First-principles data

RPBE//r2SCAN+rVV10 gives the etch step (*O)2Si(CH3)2 + HF(g) + H2O(g) → (*O)SiF(CH3)2 + *OH + H2O(g) (HF breaking the Si-O back bond, with H2O as the proton's relay) on amorphous SiO2 with 4.1 Si-CH3 per nm² (at the Si that starts bonded to O at 1.64, O at 1.65, C at 1.84 and C at 1.85 Å, whose 1.65 Å bond breaks, 1.45 nm² cell) (remark: r2SCAN+rVV10 missed its lab check on barriers; a lower adsorbed state, with the proton already passed, may exist; may include the release of crowding strain; one patch of a glass that a learned potential made; one site of one small amorphous model) an activation energy from the adsorbed state of 1.52 eV.